When O on N's site in wurtzite AlN (P63mc) (charge -1, O relaxed off the site, no free-carrier scattering, averaged over directions) is calculated with r²SCAN + T-matrix and Boltzmann transport (remark: this method missed its lab check on dopants that give free carriers; the defect's scattering is probably a little low), the defect concentration n<sub>d</sub> that lowers κ<sub>L</sub> by 10% at 300 K is 2.9e+18 cm⁻³ and the defect concentration n<sub>d</sub> that lowers κ<sub>L</sub> by 50% at 300 K is 4.5e+19 cm⁻³.
We ran r²SCAN + T-matrix and Boltzmann transport on a vacancy on O's site in indium gallium zinc oxide (R3m) (ordered model, (1 Ga + 3 In)-coordinated O site, neutral, averaged over directions) (remark: this method missed its lab check; the real, disordered material conducts heat much less well; a lower structure may have been missed; this charge state may not be the stable one) and found that its defect concentration n<sub>d</sub> that lowers κ<sub>L</sub> by 10% at 300 K is 1.9e+19 cm⁻³ and its defect concentration n<sub>d</sub> that lowers κ<sub>L</sub> by 50% at 300 K is 4.5e+20 cm⁻³.